1. orthorhombic Al5As3Se3 (Pmm2, No. 25): r2SCAN highest electromechanical coupling k² in the thickness-shear mode 1.1 %, largest effective e_31 of a substrate-clamped film 0.16 C/m², largest piezoelectric energy harvesting (PEH) figure of merit 0.33 GPa
2. 2H-molybdenum disulfide (P63/mmc, No. 194), holes: PBEsol on HSE06 bands a-axis conductivity mass at 300 K 0.67 m₀, m*_cond (∥ c, 300 K) 0.86 m₀
3. orthorhombic LuAP (LuAlO3) (Pnma, No. 62), absolute temperature 600 K: r2SCAN cubic anharmonic force as a percentage of the harmonic force at classical thermal displacements 17, percent 4-phonon contribution to τ⁻¹ of heat-carrying phonons 10, Wigner coherence term as a percentage of total κ_L 15
4. SrPtGe (P213), electrons: HSE06 + spin-orbit coupling 900 K Seebeck coefficient when doped to 1e+18 carriers per cubic centimeter 20 μV K⁻¹, 900 K Seebeck coefficient when doped to 1e+19 carriers per cubic centimeter 20 μV K⁻¹, 900 K Seebeck coefficient when doped to 1e+20 carriers per cubic centimeter 19 μV K⁻¹, 900 K Seebeck coefficient when doped to 1e+21 carriers per cubic centimeter 19 μV K⁻¹
5. tetragonal Au2AgCu (P4/mmm, No. 123): PBEsol + spin-orbit coupling resistivity ρ_a at T = 300 K 3.2 μΩ cm, c-axis resistivity at 300 K 3.6 μΩ cm
6. orthorhombic CrAg2F5 (Immm, No. 71): r2SCAN+U and HSE06 max. polar LO freq. 624 cm-1
7. Bi2MgTe4 (R-3m): r2SCAN + spin-orbit coupling (remark: The undoped crystal's own electrons and holes change the coefficient by 10 μV/K or more up to 10¹⁸ per cm³ at 300 K, up to 10¹⁹ at 600 K and up to 10²⁰ at 900 K, and the second set's often at heavier doping and lower temperature too. Those values, of which some even have their sign reversed, hang on the gap, and on giving electrons and holes the same relaxation time. r2SCAN usually makes a gap too narrow. HSE06 gives these bands a gap of 0.16 eV) S_undoped(300 K) -100 μV K⁻¹, S_undoped(600 K) -83 μV K⁻¹, S_undoped(900 K) -67 μV K⁻¹
8. AgCd2AlTe4 (I-42m), holes: HSE06 + spin-orbit coupling 300 K Seebeck coefficient when doped to 1e+18 carriers per cubic centimeter 464 μV K⁻¹, 300 K Seebeck coefficient when doped to 1e+19 carriers per cubic centimeter 276 μV K⁻¹, 300 K Seebeck coefficient when doped to 1e+20 carriers per cubic centimeter 120 μV K⁻¹, 300 K Seebeck coefficient when doped to 1e+21 carriers per cubic centimeter 36 μV K⁻¹
9. orthorhombic silver phosphate (Ag3PO4) (Pmn21, No. 31): r2SCAN + spin-orbit coupling (remark: The undoped crystal's own electrons and holes change the coefficient by 10 μV/K or more up to 10¹⁹ per cm³ at 600 K and up to 10²⁰ at 900 K, and the second set's often at heavier doping and lower temperature too. Those values, of which some even have their sign reversed, hang on the gap, and on giving electrons and holes the same relaxation time. r2SCAN usually makes a gap too narrow. HSE06 gives these bands a gap of 1.85 eV) intrinsic electron or hole concentration at 600 K 3e+17 cm⁻³, intrinsic electron or hole concentration at 900 K 4.6e+18 cm⁻³
10. C15 TaV2 (Fd-3m): r2SCAN dω/dP of the highest-frequency phonon 3.2 cm-1/GPa, Grüneisen parameter of the highest-frequency mode 1.88, minimum mode Grüneisen parameter γ_min (ω ≥ 50 cm-1) 1.0, bulk modulus (K) 208 GPa; vs lab value: bulk modulus 194 GPa (C15, 298 K)
11. orthorhombic AgTaO7Se2 (Cmcm, No. 63), holes: HSE06 + spin-orbit coupling (remark: The holes are so heavy that they may hop rather than move in bands, which the calculation assumes) maximum S²σ/τ at 300 K 9.0 ×10¹⁰ W/(m K² s), maximum S²σ/τ at 600 K 7.5 ×10¹⁰ W/(m K² s), maximum S²σ/τ at 900 K 5.7 ×10¹⁰ W/(m K² s)
12. monoclinic RbVBP2O9H (P21/c, No. 14): r2SCAN+U and HSE06 max. polar LO freq. 3773 cm-1
13. tetragonal MgBaPF (P4/nmm, No. 129), absolute temperature 600 K: r2SCAN frequency at 50% cumulative lattice thermal conductivity 56 cm-1, frequency at 90% cumulative lattice thermal conductivity 218 cm-1
14. monoclinic In2BaAs2 (P2/m, No. 10), absolute temperature 300 K: r2SCAN+rVV10 cubic anharmonic force as a percentage of the harmonic force at classical thermal displacements 20, percent 4-phonon contribution to τ⁻¹ of heat-carrying phonons 7, Wigner coherence term as a percentage of total κ_L 5
15. alpha-Hf2O(PO4)2 (C2/m), at 600 K: r2SCAN median heat-carrier speed in the most thermally conductive direction 2.8 km/s, median τ of heat-carrying phonons along the κ_max direction 2.4 ps
16. ZnMnIrO6 (P-31c), at 600 K: r2SCAN+U phonon thermal conductivity in the a direction inside one 100 nm grain 3.5 W/mK, κ_L along b in a single 100 nm grain 3.5 W/mK, lattice contribution to the thermal conductivity along c within one grain of size 100 nm 2.1 W/mK
17. AgAlSnSe4 (I-4): r2SCAN and r2SCAN+rVV10 max. polar LO freq. 382 cm-1
18. orthorhombic gallium monoxide (GaO) (Imm2, No. 44), absolute temperature 300 K: r2SCAN κ_ph 33 W/mK, lattice thermal conductivity κ_l in the absence of isotopic disorder 34 W/mK, lattice thermal conductivity including grain-boundary scattering (100 nm grains) 17 W/mK, lattice thermal diffusivity α_L 16 mm²/s, constant-volume volumetric heat capacity ρc_v 2.11 MJ/(m³ K), anharmonic phonon linewidth as a percentage of phonon frequency (weighted by heat capacity) 0.77
19. trigonal Ge2As2Te5 (P-3m1, No. 164): HSE06 + spin-orbit coupling S_undoped(300 K) 17 μV K⁻¹, S_undoped(600 K) -12 μV K⁻¹, S_undoped(900 K) -36 μV K⁻¹
20. trigonal cesium hexafluorohafnate (Cs2HfF6) (P-3m1, No. 164): r2SCAN electronic dielectric constant 2.23, lattice contribution to the permittivity ε_latt 5.05, optical refractive index 1.49, birefringence magnitude 0.024, R (below E_g) 0.039, α_e 12.2 Å³ per formula unit
21. antiperovskite BiCa3N, absolute temperature 300 K: r2SCAN κ_ph 5.1 W/mK, lattice thermal conductivity κ_l in the absence of isotopic disorder 5.2 W/mK, lattice thermal conductivity including grain-boundary scattering (100 nm grains) 3.8 W/mK, lattice thermal diffusivity α_L 3.1 mm²/s, constant-volume volumetric heat capacity ρc_v 1.63 MJ/(m³ K), anharmonic phonon linewidth as a percentage of phonon frequency (weighted by heat capacity) 2.1
22. trigonal Ca2SrO3 (P-3m1, No. 164), holes: r2SCAN + spin-orbit coupling 900 K Seebeck coefficient when doped to 1e+18 carriers per cubic centimeter 832 μV K⁻¹, 900 K Seebeck coefficient when doped to 1e+19 carriers per cubic centimeter 634 μV K⁻¹, 900 K Seebeck coefficient when doped to 1e+20 carriers per cubic centimeter 436 μV K⁻¹, 900 K Seebeck coefficient when doped to 1e+21 carriers per cubic centimeter 247 μV K⁻¹
23. orthorhombic CoLa3O6 (Cmc21, No. 36): r2SCAN+U d_NN(Co–O) 1.83 Å, d_NN(La–O) 2.34 Å
24. cubic PbTe2 (Pa-3, No. 205): HSE06 + spin-orbit coupling S_undoped(300 K) -39 μV K⁻¹, S_undoped(600 K) 36 μV K⁻¹, S_undoped(900 K) 78 μV K⁻¹